Simulation summary

BEEF-vdW gives AuAg2In in I-4m2 (remark: without LO-TO splitting) a highest zone-center phonon of 132 cm-1.
r²SCAN predicts that Mg$_{2}$SnPbS$_{2}$Se$_{2}$ in #8 (uniaxially strained by -2% along [001]) (remark: without LO-TO splitting) has a highest zone-center phonon of 333 cm-1.
HSE06 predicts that Pd$_{2}$AuCu in #123 (remark: without LO-TO splitting) has a highest zone-center phonon of 206 cm-1.
HSE06 gives ordered BaGa$_{0.5}$Al$_{0.5}$ in #160 (remark: without LO-TO splitting) a highest zone-center phonon of 301 cm-1.
GGA-PBEsol predicts that ZrRuCoGa in #216 (remark: without LO-TO splitting) has a highest zone-center phonon of 228 cm-1.
MACE-MPA-0 (machine-learned potential) predicts that YRu$_{2}$SiP in #107 (remark: without LO-TO splitting) has a highest zone-center phonon of 346 cm-1.
GGA-PBEsol predicts that NaIn2I3 in Immm (-4.5% biaxial strain in the (010) plane, other dimensions held) (remark: without LO-TO splitting) has a highest zone-center phonon of 177 cm-1.
HSEsol predicts that YNiB$_{2}$ in #38 (uniaxially strained by +0.75% along [100]) (remark: without LO-TO splitting) has a highest zone-center phonon of 1039 cm-1.